{"compound": "TiSi2", "space_group": "Cmcm", "system": "off-center O on Si's site, the 4c Si site whose nearest neighbor is Si at 2.51 Å", "method": "RPBE", "remark": "not checked against measurements", "E_f − E_f,min for O sites, Ti-rich limit bounded by zero native defect formation energy [eV]": 0.42, "E_f − E_f,min for O sites, Si-rich limit bounded by zero native defect formation energy [eV]": 1.41, "formation energy relative to the most stable O site, at the midpoint of the chemical potential range [eV]": 0.42}
{"compound": "gaseous Ga(acac)", "system": "name: (acetylacetonato)gallium", "method": "binary-encounter-Bethe (BEB) theory on Hartree-Fock orbitals with an ωB97M-V threshold", "remark": "not checked against measurements", "maximum total electron-impact ionization cross section [Å²]": 16.4, "energy of the electron-impact ionisation cross-section maximum [eV]": 82}
{"compound": "loss of one H atom from adsorbed CH3CH2C(O)CCCHCHCH to the Mo(321) surface, leaving CH3CH2C(O)CCCHCHC* and H*", "method": "harmonic transition-state theory on RPBE//rev-vdW-DF2", "decadic logarithm of the forward rate coefficient in s⁻¹ at 200 °C": 8.0, "decadic logarithm of the forward rate coefficient in s⁻¹ at 300 °C": 8.8, "decadic logarithm of the forward rate coefficient in s⁻¹ at 400 °C": 9.4, "log10 of the reverse rate constant in s⁻¹ at 300 °C, per site at unit coverages": 3.0}
{"compound": "gaseous TiCl(OMe)2", "system": "name: chlorodimethoxotitanium", "method": "binary-encounter-Bethe (BEB) theory on Hartree-Fock orbitals with an ωB97M-V threshold", "remark": "not checked against measurements; Hartree-Fock's electronic state may differ from DFT's", "total electron-impact ionization cross section at 50 eV [Å²]": 14.8, "total electron-impact ionization cross section at 70 eV [Å²]": 15.8, "total electron-impact ionization cross section at 100 eV [Å²]": 15.6, "total electron-impact ionization cross section at 200 eV [Å²]": 12.7, "total electron-impact ionization cross section at 500 eV [Å²]": 7.62, "total electron-impact ionization cross section at 1000 eV [Å²]": 4.66}
{"compound": "[MoF5(H2O)]²⁻ dianion in the aqueous phase", "system": "octahedral coordination, spin quartet", "method": "ωB97M-V/SMD//B3LYP-D4 with no outer waters", "orbital energy of the HOMO [eV]": -6.711, "LUMO eigenvalue (state may have diffuse character) [eV]": 0.902, "gas-to-solution transfer energy (continuum solvent model) [kJ mol⁻¹]": -949.3, "electric dipole moment μ (centre-of-mass origin) [D]": 10.11}
{"compound": "gas-phase reaction WOCl4 + CH3OH → WO(CH3O)Cl3 + HCl", "method": "transition-state theory with Eckart tunneling on CCSD(T)//ωB97X-D3(BJ)", "remark": "the same calculation in ωB97M-V missed its lab check on rates; its basis overbinds saddles with such heavy atoms, so the barrier is probably too low", "log₁₀ of the rate coefficient in cm³ molecule⁻¹ s⁻¹ at 100 °C in the high-pressure limit": -13.5, "log₁₀ of the rate coefficient in cm³ molecule⁻¹ s⁻¹ at 200 °C in the high-pressure limit": -13.6, "log₁₀ of the rate coefficient in cm³ molecule⁻¹ s⁻¹ at 300 °C in the high-pressure limit": -13.7, "log₁₀ of the rate coefficient in cm³ molecule⁻¹ s⁻¹ at 400 °C in the high-pressure limit": -13.7}
{"compound": "substrate-free HfO2 film with a thickness of 8 cation layers, cut parallel to the (111) plane of the polar Pca21 crystal", "system": "c as polar axis, F⁻ bound to the positive polar surface and F on O sites of the negative one, areal density 1 per 45 Å² each", "method": "one-shot HSE06 on r2SCAN+rVV10 orbitals and geometries", "remark": "not checked against measurements; the k-mesh can miss a band edge", "electron affinity E_vac − EC (bulk EC, surface with positive bound polarization charge) [eV]": 2.56, "EA (bulk band edge, negative polar face) [eV]": 1.71}
{"compound": "a-GaZnO (Ga:Zn = 1:5)", "system": "Zn atom (bonded to 4 O; 3.20 Å from the defect) at an O vacancy (charge +2; the missing O was bonded to 1 Ga and 2 Zn; nearest metals Zn at 2.0 Å, Ga at 2.0 Å, Zn at 2.5 Å, Zn at 3.2 Å and Ga at 3.2 Å)", "method": "LAK on r2SCAN geometries", "remark": "such values missed their lab check; a learned potential made the glass", "⁶⁷Zn C_Q [MHz]": 26.0}
{"compound": "substitutional Ge at the Al site 2.2 Å below the Al/Ir-terminated IrAl(110) surface", "method": "BEEF-vdW on rescaled rev-vdW-DF2 geometries", "remark": "the same calculation in rev-vdW-DF2 missed its lab check on pure metals", "Ge-for-Al substitution energy vs. solid germanium and aluminum [eV]": 1.77, "solute segregation energy (zero at the corresponding site 4.4 Å deep, negative where this site is more stable) [eV]": -0.37}
{"compound": "O-precovered Ru(0001) (θ = 0.25 ML, hcp hollows, 2×2 structure)", "system": "reaction RuCp2 → C10H9Ru* + H* (by C-H scission, on the surface's metal atoms; RuCp2 = bis(cyclopentadienyl)ruthenium), A = 1.01 nm², P = 10 Pa", "method": "transition-state theory on rev-vdW-DF2//r2SCAN+rVV10", "remark": "this method missed its lab check on sticking probabilities", "Arrhenius activation energy Ea with the adsorbed state as initial state, T = 250 °C [eV]": 0.24, "log10(k/s⁻¹) from the adsorbed state at 250 °C": 10.7, "log10 of the reverse rate constant in s⁻¹ at 250 °C": 10.4, "log10 of the fraction of impinging molecules that react at 250 °C": 0.0}
{"compound": "gaseous Hf(OMe)2", "system": "name: dimethoxohafnium", "method": "ωB97M-V//ωB97X-D3(BJ)", "Hf 5d contribution to the orbital occupied by the extra electron at the optimized anion geometry [%]": 97, "root-mean-square radius of the excess electron's orbital at the optimized anion geometry [Å]": 1.6}
{"compound": "RhSi", "space_group": "#198", "system": "free-standing 0.45 nm diameter [111] nanowire, 10-atom Rh5Si5 repeat unit", "method": "PBEsol on rescaled r2SCAN geometries", "remark": "not checked against measurements; partly reconstructed from the ideal cut", "energy ΔE above the bulk crystalline phase (T = 0 K) [eV atom⁻¹]": 1.552, "excess energy per unit nominal surface area at 0 K [J/m^2]": 2.18}
{"compound": "Au adatom on freestanding monolayer β-antimonene", "method": "HSE06", "remark": "such sites, shapes and spins missed their lab check", "μ_spin, net, at charge +1 [μ_B]": 0.0, "Au–Sb bond length to the nearest neighbor (q = +1) [Å]": 2.76, "z(Au) − z(outer atomic plane), charge state q = +1 [Å]": 1.30, "net Bader charge of Au in the +1 charge state [e]": -0.23, "μ_spin, net, at charge 0 [μ_B]": 1, "Au–Sb bond length to the nearest neighbor (q = 0) [Å]": 2.59}
{"compound": "an SnS-type monolayer of SnSe", "system": "at -2% biaxial strain, relaxed from a polar start", "method": "HSE06 on r2SCAN+rVV10 geometries", "remark": "not checked against measurements", "calculated VBM–CBM gap [eV]": 1.44}
{"compound": "gas-phase reaction Ga(CH3)3 + CH3OH → Ga(CH3O)(CH3)2 + CH4", "method": "CCSD(T)//ωB97X-D3(BJ)", "enthalpy of reaction at 298 K [kJ mol⁻¹]": -89.5}
{"compound": "Al2O3", "system": "recoiling Al atom, corundum-type, single 27.1 eV recoil event in a cell of 190 atoms at 0 K, primary knock-on atom bonded to 6 O, launched ~3° off [0001] and 46° off the vector to a bonded neighbour, aimed to miss the Al atom 2.6 Å ahead by 0.1 Å", "method": "r2SCAN molecular dynamics", "PKA kinetic energy at t = 36.84 fs [eV]": 0.53, "PKA kinetic energy at t = 55.76 fs [eV]": 2.37, "PKA kinetic energy at t = 81.05 fs [eV]": 0.04, "PKA kinetic energy at t = 120.96 fs [eV]": 0.30, "PKA kinetic energy at t = 180.96 fs [eV]": 0.21, "PKA kinetic energy at t = 270.96 fs [eV]": 0.09}
{"compound": "formation of Al(CH2)(CH3)2 and CH4 from Al(CH3)3 and CH3 via gas-phase abstraction", "method": "CCSD(T)//ωB97X-D3(BJ)", "remark": "the same calculation in ωB97M-V missed its lab check on activation energies", "ΔH‡ (298 K, doublet path, vs. separated reactants) [kJ mol⁻¹]": 47.0}
{"compound": "a 5-atom Ta cluster on graphene", "system": "lowest form found, unreacted with the surface", "method": "r2SCAN+rVV10", "remark": "this method missed its lab check", "energy released per atom when isolated adatoms aggregate into the cluster (positive if exothermic) [eV]": 3.33, "adatom detachment energy (one atom, final state an isolated adatom) [eV]": 4.78, "formation energy per atom with respect to bulk metal [eV]": 3.22, "binding energy per atom relative to free atoms (positive = bound) [eV]": 5.09, "E_3 + E_2 − EN (adsorbed clusters, N the total number of atoms) [eV]": 6.22}
{"compound": "gas-phase dissociation MoCl3(NMe2) → MoCl2(NMe2) + Cl", "method": "r2SCAN-D4//ωB97X-D3(BJ)", "remark": "not checked against measurements", "bond strength (BDE, 0 K) [eV]": 3.62}
{"compound": "wurtzite ZnO", "space_group": "#186", "system": "vacancy–Cu complex (V_Zn–Cu_Zn), charge 0, spin 3/2, about C1 symmetry, nucleus: Zn with 4 O at 1.94 to 2.01 Å, 3.18 Å from the atom with the most spin", "method": "HSE06", "remark": "sensitive to the k-mesh; the isotropic part lacks core polarization", "zinc-67 hyperfine interaction along the principal axis of weakest coupling [MHz]": -4.64, "intermediate-magnitude principal value of the ⁶⁷Zn hyperfine tensor [MHz]": -6.95, "largest-magnitude principal value of the ⁶⁷Zn hyperfine tensor [MHz]": -7.16}
{"compound": "substrate-free Hf0.5Zr0.5O2 film with a thickness of 8 cation layers, cut parallel to the (110) plane of the polar Pca21 crystal", "system": "polarization along c, alternating Hf/Zr cation planes, biaxially strained by +1.5%, bare surfaces", "method": "one-shot HSE06 on r2SCAN+rVV10 orbitals and geometries", "remark": "this method missed its lab check; the k-mesh can miss a band edge", "average bulk-referenced IP of the two surfaces [eV]": 6.91}
{"compound": "the reaction Ni(acac)2* → Ni(CH3C(O)CC(CH3)O)(acac)* + H* on Al/Ni-terminated NiAl(110) precovered with 1.8 acac per nm²", "system": "1.64 nm² cell, acac: acetylacetonate", "method": "harmonic transition-state theory on RPBE//rev-vdW-DF2", "remark": "may be too fast, as any rise to the separated fragments isn't counted; the reactant is unbound in this method, so this means little", "decadic logarithm of the forward rate coefficient in s⁻¹ at 200 °C": -6.0, "decadic logarithm of the forward rate coefficient in s⁻¹ at 300 °C": -2.6, "decadic logarithm of the forward rate coefficient in s⁻¹ at 400 °C": -0.2}
{"compound": "4H-SiC", "space_group": "#186", "system": "Mn substitutional on Si, 4H polytype, charge -1, spin 2, on the quasi-cubic site of Si, about Cs symmetry, nucleus: Si with 4 C at 1.85 to 1.90 Å, 3.12 Å from the atom with the most spin, mean of 2 alike", "method": "HSE06", "remark": "the isotropic part lacks core polarization", "eigenvalue of A(²⁹Si) closest to zero [MHz]": -8.73, "²⁹Si principal hyperfine coupling constant (intermediate in magnitude) [MHz]": -9.09, "²⁹Si principal hyperfine coupling constant of largest magnitude [MHz]": -11.0}
{"compound": "Lu-substituted m-phase Hf0.5Zr0.5O2 (P21/c) with a Lu cation fraction of 18.8% and a compensating O-vacancy fraction of 4.69%", "system": "stress-free, Hf13Zr13Lu6O61 SQS supercell, one configuration", "method": "LDA", "remark": "not checked against measurements; the polar phase is strongly distorted; the monoclinic phase is strongly distorted", "energy relative to the polar orthorhombic Pca2_1 phase [meV per formula unit]": -14.7}